We ran r2SCAN for the defects, against the other code's G0W0 band edges on SnGeO4 (Cmmm, No. 65) and found that its p-type doping limit above the G0W0 VBM is 1.35 eV and its n-type pinning energy below the G0W0 conduction band minimum is -1.75 eV.

When CoHF3 (P2_1/c, No. 14) is calculated with r2SCAN+U, the bulk modulus K is 50 GPa.

We ran DFT (r2SCAN) on a (001)-oriented MoSi2-type HfPd2 surface and found that its E_ad (intact H2O, r2SCAN) is -0.48 eV.

We ran r2SCAN+rVV10, without spin-orbit coupling, averaged at 300 K, over all directions on ZrVO4 (P2/c, No. 13) and found that its ⟨m_h*⟩ is 2.34 m_e.

We ran DFT (r2SCAN) on Lu17Al6TcO36 (P1) and found that its calculated band gap is 0.9 eV.

When Mg8GaSn7As16 (I-4, No. 82) is calculated with HSEsol, the ρ is 4.46 g/cm^3 and the decomposition energy ΔE_d (compound minus competing phases) is 39 meV per atom.

We ran the study of a defect (r2SCAN, against HSE06's band edges) on Ne_{i} in Cd2GeAs4 (Pnma, No. 62) and found that its defect formation enthalpy at mid-gap E_F under the growth conditions most favourable to the defect is 0.92 eV and its interstitial formation energy at mid-gap (elemental reference) is 0.92 eV.

When Ag on Cd's site in CdGaON (Pca21) is calculated with the study of a defect (r2SCAN, against HSE06's band edges, with one trapped carrier's self-interaction removed), the defect formation enthalpy at mid-gap E_F under the growth conditions most favourable to the defect is 2.76 eV.

We ran r2SCAN+U on 12R-Ba4CeMn3O12 and found that its site magnetic moment (max.) is 2.55 Bohr magnetons, its volume magnetization μ_0M is 0.00 T and its FM stabilisation energy against the most favourable competing order is -28 meV per magnetic atom.

When YMn2Ga5 (I4/mmm) is calculated with DFT (r2SCAN), the mean atomic volume is 17 A^3/atom.

When AgZn2BO4 (Pmn2_1, No. 31) is calculated with a fit to the RPA's screening (on r2SCAN's bands), the range-separation parameter is 1.45 Å⁻¹.

We ran RPBE on a (0001)-oriented Co3Ni surface (P6_3/mmc, No. 194) and found that its E_ads of COOH (RPBE) is -0.53 eV, its E_ads of HCOO (RPBE) is -1.01 eV and its ΔE_COOH* − ΔE_HCOO* calculated with RPBE is 0.476 eV.

When Mg3InN (Pm-3m, No. 221) is calculated with hybrid DFT (HSE06), the mean atomic volume is 17 A^3/atom.

When PrFeCo4 (P-6m2, No. 187) is calculated with DFT (r2SCAN), the minimum site-exchange energy of two unlike atoms is -0.07 eV.

We ran r2SCANh on Ba15SnTe8O40 (P1, No. 1) and found that its E_f is -2.2 eV/atom.

We ran DFT (r2SCAN) on a (001)-oriented Zr2Cu2Si3 surface (P4/nmm, No. 129) and found that its work function Φ is 5.0 eV.

When AlB2-type molybdenum diboride is calculated with DFT (r2SCAN), the ρ is 7.45 g/cm^3, the decomposition energy ΔE_d (compound minus competing phases) is 178 meV per atom, the atomisation energy per atom is 6.28 eV/atom and the Fermi-level density of states is 0.49 per eV per atom. As measured, it has a density of 7.8 g/cm³ (hexagonal) and a cohesive energy of 6.55 eV per atom (hexagonal, atomization energy from thermochemical data at 298 K).

We ran r2SCAN+D4 on Sb3Se4 (C2/m, No. 12) and found that its G is 12 GPa and its tensile modulus is 33 GPa.

We ran DFT (r2SCAN) on CuBeGaSe3 (Cc, No. 9) and found that its G is 38 GPa and its tensile modulus is 98 GPa.

We ran a learned potential, on slabs that it relaxed and DFT didn't on Cs3Bi7Se12 (Cm) and found that its area-weighted surface energy of the Wulff shape (MLIP-relaxed slabs, no DFT relaxation) is 0.37 J m-2, its fractional contribution of the dominant facet family to the Wulff surface area, using MLFF-relaxed rather than DFT-relaxed slabs is 18 %, its flatness of the Wulff construction from slabs optimized with a machine-learned interatomic potential and not with DFT is 1.27, its equilibrium morphology elongation (slabs optimised with an ML potential, not with DFT) is 1.04 and its ECS sphericity from MLFF-relaxed slabs without DFT relaxation is 0.93.

We ran DFT (r2SCAN) on MoRhP (Pnma, No. 62) and found that its mean atomic volume is 14 A^3/atom.

We ran DFT (r2SCAN) on Zr2TiN (Immm, No. 71) (remark: −3.09 eV on another face) and found that its DFT-r2SCAN adsorption energy of atomic fluorine is -2.742 eV.

When WB26N27 (Cm, No. 8) is calculated with r2SCAN+rVV10 (remark: the magnetic order is undecided), the site magnetic moment (max.) is 0.34 Bohr magnetons, the volume magnetization μ_0M is 0.02 T and the FM stabilisation energy against the most favourable competing order is 0.0 meV per magnetic atom.

When MoSn2 (P6_222, No. 180) is calculated with DFT (r2SCAN), the equilibrium crystal shape (ECS) elongation is 1.1, the flatness of the Wulff construction is 1, the average surface energy γ_avg of the Wulff particle is 1.15 J m-2, the energy of formation for a particle 5 nanometres in size is 0.252 eV/atom and the equilibrium morphology sphericity is 0.94.